We ran r²SCAN on Au₂ZnSiS₂Te₂ (No. 5) and found that its E_f is -0.29 eV atom⁻¹.

We ran HSE on Ba₂PtHgN (No. 123) and found that its E_f is -0.54 eV atom⁻¹.

We ran HSE on Hg₂SnGeP₄ (No. 82) and found that its E_f is -0.01 eV atom⁻¹.

We ran PET-MAD-S 1.6 (machine-learned potential) on ZnTiN₂ (No. 141) and found that its E_f is -0.98 eV atom⁻¹.

We ran DFT-LDA on Heusler HfCo₂Sn (remark: doubtful: it includes the strain energy of another functional's geometry) and found that its E_f is -0.42 eV atom⁻¹.

We ran GGA-PBEsol on Nb₅Se₄ (No. 87) and found that its E_f is -0.77 eV atom⁻¹.

When Ba₃Sb₂P₄ (No. 15) is calculated with GGA-PBEsol, the E_f is -0.65 eV atom⁻¹.

We ran MACE-MPA-0 (machine-learned potential) on NaAgSe (No. 67) (remark: doubtful: it relaxed to a cell whose proportions differ from the given one's by over 8%) and found that its E_f is -0.61 eV atom⁻¹.

When TaGe (P63/mmc) is calculated with GGA-PBEsol, the E_f is -0.20 eV atom⁻¹.

When AuS (No. 14) is calculated with MACE-MPA-0 (machine-learned potential) (remark: doubtful: it includes the strain energy of another functional's geometry), the E_f is 0.02 eV atom⁻¹.

We ran r²SCAN on YLuCd₂P₂O₂ (No. 10) and found that its E_f is -1.90 eV atom⁻¹.

We ran r²SCAN on MnFe₈Ni₃ (No. 47) and found that its E_f is -0.05 eV atom⁻¹.

We ran DFT-LDA on Cr2CdC (R3m) (remark: doubtful: it includes the strain energy of another functional's geometry) and found that its E_f is 0.10 eV atom⁻¹.

When MgCdSe₂ (No. 156) is calculated with GGA-PBEsol, the E_f is -0.89 eV atom⁻¹.

We ran MACE-MPA-0 (machine-learned potential) on NpSb₂ (No. 64) and found that its E_f is -0.24 eV atom⁻¹.

We ran r²SCAN on C₁₀H₈Br₂I₂Sb₂Pt (No. 2) (remark: doubtful: it includes the strain energy of another functional's geometry) and found that its E_f is 0.06 eV atom⁻¹.

When LuPo (No. 225) is calculated with HSE (remark: doubtful: it includes the strain energy of another functional's geometry), the E_f is -0.86 eV atom⁻¹.

When GaS (No. 194) (starting prototype: NiAs) is calculated with DFT-LDA (remark: doubtful: it includes the strain energy of another functional's geometry), the E_f is -0.52 eV atom⁻¹. As measured, GaS (hexagonal, P63/mmc) has a formation enthalpy of -209.2 kJ/mol (298 K).

When Sr₃MgO (No. 221) is calculated with r²SCAN+rVV10, the E_f is -1.19 eV atom⁻¹.

We ran GGA-PBEsol on Hf₃Sn (No. 223) and found that its E_f is -0.27 eV atom⁻¹.

When MgY₂Ag (No. 38) is calculated with rSCAN (remark: doubtful: it includes the strain energy of another functional's geometry), the E_f is -0.13 eV atom⁻¹.

When wurtzite ZnPo is calculated with GGA-PBEsol, the E_f is -0.15 eV atom⁻¹.

We ran vdW-DF2 on PdNi3Au3In5 (P3m1) (remark: doubtful: it includes the strain energy of another functional's geometry) and found that its E_f is 0.14 eV atom⁻¹.

When PbB2Se4 (I422) is calculated with GGA-PBEsol, the E_f is -0.23 eV atom⁻¹.